Within ωB97X-D3(BJ), the transition state of the gas-phase protolysis Pt(MeCp)(CH3)2Cl + HCl → Pt(MeCp)(CH3)Cl2 + CH4 (reaction step 1 of 2 on the singlet potential energy surface) is found to have a r_Pt–C (bond cleaved in the reaction) of 2.26 Å, a Mayer bond order (MBO) of the Pt–C bond cleaved during the reaction of 0.55, a r_H–Cl (bond cleaved in the reaction) of 1.92 Å, a Mayer bond order (MBO) of the H–Cl bond cleaved during the reaction of 0.34, a Pt-Cl internuclear distance for the bond formed in going from reactants to products of 3.48 Å and a Mayer bond order of the new Pt–Cl bond made by the reaction of 0.12.
the transition state of the gas-phase silylation Pt(CH3)2(cod) + SiH2Cl2 → Pt(SiHCl2)(CH3)(cod) + CH4 (singlet path, step 2 of 2; cod: 1,5-cyclooctadiene) was studied in ωB97X-D3(BJ), where its r_Pt–C (bond cleaved in the reaction) equals 2.26 Å, its Mayer bond order (MBO) of the Pt–C bond cleaved during the reaction equals 0.58, its r_H–Si (bond cleaved in the reaction) equals 2.80 Å, its Mayer bond order (MBO) of the H–Si bond cleaved during the reaction equals 0.04, its Pt-Si internuclear distance for the bond formed in going from reactants to products equals 2.36 Å and its Mayer bond order of the new Pt–Si bond made by the reaction equals 0.75.
the gas-phase ligand exchange PtH2(MeCp)(CH3) + SiH4 → PtH3(MeCp) + SiH3CH3 was studied in ωB97X-D3(BJ), where its R_Pt–C (reacting bond in reactant 1) equals 2.06 Å, its Mayer's bond order for the reacting platinum-carbon bond in the first-listed reactant equals 0.91, its Hirshfeld stockholder charge of the first reactant's platinum atom equals 0.34 e, its r(Si-H) for the reacting bond of reactant 2 equals 1.48 Å, its MBO of the reacting Si–H bond in reactant 2 equals 0.96 and its Hirshfeld (stockholder) charge of silicon in the second reactant equals 0.29 e.
the transition state of the gas-phase ligand exchange Pt(CH3)2(cod) + GeH4 → PtH(CH3)(cod) + GeH3CH3 (singlet path, step 1 of 2; cod: 1,5-cyclooctadiene) was studied in ωB97X-D3(BJ), where its r_Pt–C (bond cleaved in the reaction) equals 2.15 Å, its Mayer bond order (MBO) of the Pt–C bond cleaved during the reaction equals 0.86, its r_Ge–H (bond cleaved in the reaction) equals 1.66 Å, its Mayer bond order (MBO) of the Ge–H bond cleaved during the reaction equals 0.67, its Pt-H internuclear distance for the bond formed in going from reactants to products equals 1.78 Å and its Mayer bond order of the new Pt–H bond made by the reaction equals 0.26.
Within ωB97X-D3(BJ), an intermediate of the gas-phase ligand exchange Pt(CH2CHCH2)2 + SiH3N(CH3)2 → Pt(CH2CHCH2)(N(CH3)2) + SiH3CH2CHCH2 (singlet state, after bond formation but before bond cleavage) is found to have a r_Pt–C (bond cleaved in the reaction) of 2.22 Å, a Mayer bond order (MBO) of the Pt–C bond cleaved during the reaction of 1.01, a r_Si–N (bond cleaved in the reaction) of 2.20 Å, a Mayer bond order (MBO) of the Si–N bond cleaved during the reaction of 0.40, a Pt-N internuclear distance for the bond formed in going from reactants to products of 2.07 Å and a Mayer bond order of the new Pt–N bond made by the reaction of 0.51.
the transition state of the gas-phase ligand exchange Pt(CH3)2(cod) + SiH2I2 → Pt(CH3)(cod)I + SiH2ICH3 (singlet path, step 1 of 2; cod: 1,5-cyclooctadiene) was studied in ωB97X-D3(BJ), where its r_Pt–C (bond cleaved in the reaction) equals 2.04 Å, its Mayer bond order (MBO) of the Pt–C bond cleaved during the reaction equals 1.00, its r_Si–I (bond cleaved in the reaction) equals 2.66 Å, its Mayer bond order (MBO) of the Si–I bond cleaved during the reaction equals 0.83, its Pt-I internuclear distance for the bond formed in going from reactants to products equals 3.83 Å and its Mayer bond order of the new Pt–I bond made by the reaction equals 0.07.
the transition state of the gas-phase ligand exchange PtH(CH3)(CO)2 + SiH4 → PtH2(CO)2 + SiH3CH3 (singlet path, step 1 of 2) was studied in ωB97X-D3(BJ), where its r_Pt–C (bond cleaved in the reaction) equals 2.16 Å, its Mayer bond order (MBO) of the Pt–C bond cleaved during the reaction equals 0.77, its r_Si–H (bond cleaved in the reaction) equals 1.68 Å, its Mayer bond order (MBO) of the Si–H bond cleaved during the reaction equals 0.64, its Pt-H internuclear distance for the bond formed in going from reactants to products equals 1.75 Å and its Mayer bond order of the new Pt–H bond made by the reaction equals 0.31.